Computed values

1. Y₄ZnSi₃ [#25]: DFT-r2SCAN (remark: the magnetic order is undecided) site magnetic moment (max.) 0.12 μB, magnetization 0.06 T, absolute DOS spin polarization at E_F 17 %